Crystal & Case & Functional & Remark & Result \\
\hline
amorphous InGaO_x (In/Ga = 1/5) & Ga atom (bonded to 5 O; 2.70 Å from the defect) at interstitial H (charge +1; as a hydroxyl; nearest metals Ga at 2.3 Å, Ga at 2.5 Å, Ga at 2.5 Å, Ga at 2.7 Å and Ga at 3.2 Å) & LAK on r2SCAN geometries & such values missed their lab check; a learned potential made the glass & ⁷¹Ga quadrupole coupling C_Q (eQV_zz/h) -14.3 MHz \\
amorphous GaZnO_x (Ga/Zn = 2/1) & Ga atom (bonded to 4 O at 1.83 to 1.84 Å), pristine structure from quench run 8 & HSE06 on r2SCAN geometries & such values missed their lab check; a learned potential made the glass & ⁷¹Ga quadrupole coupling C_Q (eQV_zz/h) -5.6 MHz \\
amorphous InGaO_x (In/Ga = 1/2) & Ga atom (bonded to 4 O at 1.80 to 1.92 Å), pristine structure from quench run 4 & HSE06 on r2SCAN geometries & such values missed their lab check; a learned potential made the glass & ⁷¹Ga quadrupole coupling C_Q (eQV_zz/h) -32.2 MHz \\
amorphous In-Ga-Zn-O (In:Ga:Zn = 3:2:1) & Ga atom (neighbours O at 1.79, 1.83 and 1.90 Å; H at 1.68 Å; nearest metal Ga at 2.89 Å; 1.68 Å from the defect) at an O vacancy holding one H (charge +1; as H on metal; the missing O was bonded to 2 In and 2 Ga; nearest metals Ga at 1.8 Å, Ga at 2.1 Å, In at 2.5 Å, In at 2.6 Å and In at 3.6 Å) & LAK on r2SCAN geometries & such values missed their lab check; a learned potential made the glass & ⁷¹Ga quadrupole coupling C_Q (eQV_zz/h) -25.6 MHz; electric field gradient asymmetry parameter 0.53 \\
amorphous In-Ga-Zn-O (In:Ga:Zn = 1:4:1) & Ga atom (bonded to 4 O; to 5 O without the defect; 2.36 Å from the defect) at an O vacancy (charge +2; the missing O was bonded to 2 Ga and 1 Zn; nearest metals Ga at 2.1 Å, Ga at 2.4 Å, Ga at 2.8 Å, Ga at 3.0 Å and Zn at 3.2 Å) & DFT (r2SCAN) & such values missed their lab check; a learned potential made the glass & ⁷¹Ga quadrupole coupling C_Q (eQV_zz/h) 21.7 MHz; electric field gradient asymmetry parameter 0.83 \\
amorphous InGaZnO$_4$ quenched at 3 K/ps & Ga atom (bonded to 5 O; 3.70 Å from the defect) at an O vacancy with one H 4.4 Å away (charge +1; as H on metal; the missing O was bonded to 2 Ga and 1 Zn; the metals nearest to the vacant site are Ga at 1.8 Å, Ga at 2.0 Å, Zn at 2.7 Å, Zn at 2.9 Å and Zn at 3.2 Å) & HSE06 on r2SCAN geometries & such values missed their lab check; a learned potential made the glass & ⁷¹Ga quadrupole coupling C_Q (eQV_zz/h) 18.5 MHz \\
amorphous Ga2O3 & Ga atom (bonded to 5 O; 3.32 Å from the defect) at an O vacancy (charge +2; the missing O was bonded to 3 Ga; nearest metals Ga at 1.6 Å, Ga at 2.1 Å, Ga at 2.2 Å, Ga at 3.1 Å and Ga at 3.3 Å) & HSE06 on r2SCAN geometries & such values missed their lab check; a learned potential made the glass; includes a lasting rearrangement of the glass & ⁷¹Ga quadrupole coupling C_Q (eQV_zz/h) 27.4 MHz \\
amorphous InGaO_x (In/Ga = 2/1) & Ga atom (neighbours O at 1.82, 1.85 and 1.86 Å; H at 1.63 Å; nearest metal Ga at 3.10 Å; 1.63 Å from the defect) at an O vacancy holding two H (charge 0; as two H on metals; the missing O was bonded to 2 In and 2 Ga; nearest metals Ga at 2.0 Å, Ga at 2.0 Å, In at 2.6 Å, In at 2.6 Å and Ga at 3.5 Å) & DFT (r2SCAN) & such values missed their lab check; a learned potential made the glass & ⁷¹Ga quadrupole coupling C_Q (eQV_zz/h) 12.4 MHz; electric field gradient asymmetry parameter 0.57 \\
amorphous Ga-Zn oxide (Ga:Zn = 5:1) & Ga atom (bonded to 4 O; 3.85 Å from the defect) at an O vacancy with one H 2.0 Å away (charge -1; as H on metal; the missing O was bonded to 3 Ga; the metals nearest to the vacant site are Ga at 1.2 Å, Ga at 1.5 Å, Ga at 2.9 Å, Ga at 3.3 Å and Ga at 3.5 Å) & LAK on r2SCAN geometries & such values missed their lab check; a learned potential made the glass; metals trap two of the electrons; includes a lasting rearrangement of the glass & ⁷¹Ga quadrupole coupling C_Q (eQV_zz/h) -12.6 MHz \\
amorphous Ga-Zn oxide (Ga:Zn = 1:1) & Ga atom (bonded to 4 O at 1.81 to 1.89 Å) (the lower in coupling of 2 such), defect-free, quenched sample 6 & DFT (r2SCAN) & such values missed their lab check; a learned potential made the glass & ⁷¹Ga quadrupole coupling C_Q (eQV_zz/h) -20.7 MHz; electric field gradient asymmetry parameter 0.27 \\
amorphous In-Ga-Zn oxide (In:Ga:Zn = 2:3:1) & Ga atom (bonded to 4 O; 3.73 Å from the defect) at an O vacancy (charge 0; the missing O was bonded to 1 In, 1 Ga and 1 Zn; nearest metals In at 1.8 Å, Ga at 2.0 Å, Zn at 2.2 Å, In at 3.3 Å and In at 3.5 Å) & DFT (r2SCAN) & such values missed their lab check; a learned potential made the glass; includes a lasting rearrangement of the glass; the sign means little, as η is near 1 & ⁷¹Ga quadrupole coupling C_Q (eQV_zz/h) 12.6 MHz; electric field gradient asymmetry parameter 0.98 \\
amorphous In-Ga-Zn oxide (In:Ga:Zn = 1:3:2) & Ga atom (bonded to 4 O; 3.60 Å from the defect) at an O vacancy holding one H (charge -1; as H on metal; the missing O was bonded to 2 Ga and 1 Zn; nearest metals Ga at 1.6 Å, Zn at 1.7 Å, Ga at 1.9 Å, Ga at 2.9 Å and Zn at 3.4 Å) & HSE06 on r2SCAN geometries & such values missed their lab check; a learned potential made the glass; it may ionize in a larger cell; metals trap two of the electrons, and in HSE06 such forms are almost never as stable as charge +1 & ⁷¹Ga quadrupole coupling C_Q (eQV_zz/h) 19.5 MHz \\